DFT results

| Crystal | Symmetry | Functional | Result |
|---|---|---|---|
| AlN | R3m | r2SCAN | powder SHG coefficient 0.71 pm/V; d_max for E(2ω) ∥ E(ω) 1.53 pm/V; Miller coefficient 0.020 pm/V |
| Na2SiO3 (disodium metasilicate) | Cmc21 | r2SCAN | powder SHG coefficient 0.08 pm/V; d_max for E(2ω) ∥ E(ω) 0.16 pm/V; Miller coefficient 0.032 pm/V |
| NaSnN | P63mc | r2SCAN | powder SHG coefficient 9.91 pm/V; d_max for E(2ω) ∥ E(ω) 11.0 pm/V |
| MgS (magnesium sulphide) | R3m | r2SCAN | powder SHG coefficient 0.83 pm/V; d_max for E(2ω) ∥ E(ω) 1.20 pm/V; Miller coefficient 0.039 pm/V |
| GaAl2N3 | Cc | r2SCAN | powder SHG coefficient 1.41 pm/V; d_max for E(2ω) ∥ E(ω) 1.95 pm/V |
| CuAlTeS | Cc | r2SCAN | powder SHG coefficient 13.8 pm/V; d_max for E(2ω) ∥ E(ω) 22.7 pm/V; Miller coefficient 0.050 pm/V |
| Si2(CN2)N2 | Aea2 | r2SCAN | powder SHG coefficient 0.77 pm/V |
| K2ZnGe2O6 | C2221 | r2SCAN | powder SHG coefficient 0.05 pm/V; d_max for E(2ω) ∥ E(ω) 0.06 pm/V; Miller coefficient 0.008 pm/V |
| CuAl3P2Se2 | P-4m2 | r2SCAN | powder SHG coefficient 3.36 pm/V; d_max for E(2ω) ∥ E(ω) 4.59 pm/V; Miller coefficient 0.014 pm/V |
| PbBPO5 | P3121 | r2SCAN | powder SHG coefficient 0.05 pm/V; d_max for E(2ω) ∥ E(ω) 0.07 pm/V; Miller coefficient 0.004 pm/V |
| CuMg2AlSe4 | I-42m | r2SCAN | powder SHG coefficient 0.93 pm/V; d_max for E(2ω) ∥ E(ω) 1.27 pm/V; Miller coefficient 0.011 pm/V |